| Compound | Method | Remark | Relative energy (anatase structure taken as zero) [meV atom⁻¹] |
|---|---|---|---|
| rutile (titanium dioxide) | LDA | doubtful: it includes the strain energy of another functional's geometry | 11.12 |